First-principles data

With r2SCAN, we obtain for AgBa₄Pt₃ (Pmm2, orthorhombic) an avg. Bader charge (Ba) of 1.21 e, an avg. Bader charge (Pt) of -1.35 e and an avg. Bader charge (Ag) of -0.79 e. With r²SCAN+rVV10, we obtain for NaSnP (P63mc) an avg. Bader charge (Na) of 0.83 e, an avg. Bader charge (Sn) of 0.35 e and an avg. Bader charge (P) of -1.19 e. Calculations on silver hexafluoroantimonate (Ia3̄, cubic) with r2SCAN yield an avg. Bader charge (Ag) of 0.89 e, an avg. Bader charge (Sb) of 3.40 e and an avg. Bader charge (F) of -0.71 e. With r2SCAN, we obtain for LaPt₂Zn₉ (I4₁/amd, tetragonal) an avg. Bader charge (La) of 1.50 e, an avg. Bader charge (Pt) of -1.25 e and an avg. Bader charge (Zn) of 0.11 e. With r2SCAN, we obtain for AgCa₂P (P2₁/m, monoclinic) an avg. Bader charge (Ca) of 1.40 e, an avg. Bader charge (Ag) of -1.03 e and an avg. Bader charge (P) of -1.77 e. With r2SCAN, we obtain for Pd₉Sb₂Zn (P4/mmm, tetragonal) an avg. Bader charge (Pd) of -0.21 e, an avg. Bader charge (Zn) of 0.53 e and an avg. Bader charge (Sb) of 0.70 e. With r2SCAN, we obtain for Cs₂F₁₀H₄Ir (P2₁/c, monoclinic) an avg. Bader charge (Cs) of 0.96 e, an avg. Bader charge (Ir) of 2.16 e, an avg. Bader charge (H) of 0.75 e and an avg. Bader charge (F) of -0.71 e. With r²SCAN+rVV10, we obtain for Tl2SmDyS4 (P2/m) an avg. Bader charge (Tl) of 0.61 e, an avg. Bader charge (Sm) of 1.93 e, an avg. Bader charge (Dy) of 1.95 e and an avg. Bader charge (S) of -1.28 e. Calculations on C₂HfTi₂ (R3̄m, rhombohedral) with r2SCAN yield an avg. Bader charge (Hf) of 1.93 e, an avg. Bader charge (Ti) of 1.13 e and an avg. Bader charge (C) of -2.10 e. Calculations on BaBiO3 (Imma) with r2SCAN yield an avg. Bader charge (Ba) of 1.60 e, an avg. Bader charge (Bi) of 2.21 e and an avg. Bader charge (O) of -1.27 e. Calculations on CoMn2Fe3(PO4)6 (P1) with r²SCAN+U yield an avg. Bader charge (Co) of 1.87 e, an avg. Bader charge (Mn) of 1.93 e, an avg. Bader charge (Fe) of 2.05 e, an avg. Bader charge (P) of 3.90 e and an avg. Bader charge (O) of -1.47 e. Calculations on Ac₃PuRb₃S₈ (R3̄m, rhombohedral) with r²SCAN+rVV10 yield an avg. Bader charge (Rb) of 0.82 e, an avg. Bader charge (Ac) of 2.07 e, an avg. Bader charge (Pu) of 2.00 e and an avg. Bader charge (S) of -1.33 e. With r²SCAN+U, we obtain for Ce₃Na₅O₈ (R3̄m, rhombohedral) an avg. Bader charge (Na) of 0.87 e, an avg. Bader charge (Ce) of 2.21 e and an avg. Bader charge (O) of -1.37 e. Calculations on CuFe₃Sc₂ (P6₃/mmc, hexagonal) with r2SCAN yield an avg. Bader charge (Sc) of 1.43 e, an avg. Bader charge (Fe) of -0.64 e and an avg. Bader charge (Cu) of -0.93 e. With r²SCAN+U, we obtain for Cr2V2OF6 (Fd-3m) an avg. Bader charge (Cr) of 1.55 e, an avg. Bader charge (V) of 1.61 e, an avg. Bader charge (O) of -1.36 e and an avg. Bader charge (F) of -0.83 e. With r2SCAN, we obtain for Ga₂La (I4₁/amd, tetragonal) an avg. Bader charge (La) of 1.46 e and an avg. Bader charge (Ga) of -0.73 e. With r²SCAN+rVV10, we obtain for C₁₄H₁₆Ag₂F₆N₆O₈S₂ (C2/m, monoclinic) an avg. Bader charge (Ag) of 0.68 e, an avg. Bader charge (C) of 0.74 e, an avg. Bader charge (O) of -1.36 e, an avg. Bader charge (N) of -1.28 e, an avg. Bader charge (H) of 0.25 e and an avg. Bader charge (S) of 3.50 e. With r2SCAN, we obtain for LaNiGeSi2 (I4mm) an avg. Bader charge (La) of 1.51 e, an avg. Bader charge (Ni) of -0.70 e, an avg. Bader charge (Ge) of -0.62 e and an avg. Bader charge (Si) of -0.10 e. With r2SCAN, we obtain for La2IrPdP2 (P-6m2) an avg. Bader charge (La) of 1.65 e, an avg. Bader charge (Ir) of -0.98 e, an avg. Bader charge (Pd) of -0.59 e and an avg. Bader charge (P) of -0.86 e. Calculations on F₄H₂Hg (Fddd, orthorhombic) with r2SCAN yield an avg. Bader charge (Hg) of 1.44 e, an avg. Bader charge (H) of 0.74 e and an avg. Bader charge (F) of -0.73 e. With r²SCAN+U, we obtain for Sr3Mn2TiO9 (P-3m1) an avg. Bader charge (Sr) of 1.62 e, an avg. Bader charge (Mn) of 2.03 e, an avg. Bader charge (Ti) of 2.35 e and an avg. Bader charge (O) of -1.25 e. With r2SCAN, we obtain for Ba6Sn2N (P21/c) an avg. Bader charge (Ba) of 1.10 e, an avg. Bader charge (Sn) of -2.21 e and an avg. Bader charge (N) of -1.84 e. With r2SCAN, we obtain for Pd₃PtZn₄ (Pmmm, orthorhombic) an avg. Bader charge (Pd) of -0.45 e, an avg. Bader charge (Pt) of -0.78 e and an avg. Bader charge (Zn) of 0.53 e. With r2SCAN, we obtain for BBa₂Pd₆Sn (R3̄m, rhombohedral) an avg. Bader charge (Ba) of 1.28 e, an avg. Bader charge (Pd) of -0.46 e, an avg. Bader charge (Sn) of 0.11 e and an avg. Bader charge (B) of 0.10 e.